Calculated properties

MnZnCr4S8 in F-43m | PBEsol+U | maximum spin magnetic moment on a single atom 4.457 Bohr magnetons
HfTaNb2C4 in R3m | PET-MAD-S 1.6 (machine-learned potential) | ΔH_f -0.83 eV per atom
PtPdAgB in R3m, neutral Pd-on-Ag antisite, 28-atom cell, from the pure elements | hybrid DFT (HSE06) (remark: doubtful: it includes the strain energy of another functional's geometry) | defect formation enthalpy ΔH_f 0.14 eV
HfNb2MoC4 in C2/m, (010) surface, 7.9 Å film | PET-MAD-S 1.6 (machine-learned potential) | surface energy σ 3.35 J/m^2
ordered MoSe1.6Te0.4 in Cm | DFT (r2SCAN) | harmonic average of the effective mass of holes over crystal directions 1.026 m0
RhPtGe in F-43m, (110) facet, 8.1 Å slab | PET-OMat-S (machine-learned potential) | surface energy σ 1.47 J/m^2
Au3In4Sb2 in P3m1 | HISS (remark: doubtful) | DOS near E_F (about ±0.4 eV) 0.267 states/eV per atom
Zr2Ir2NiCuAl2 in P-4m2 | DFT (r2SCAN) | a-axis lattice constant 4.419 Å | unit-cell parameter c 6.281 Å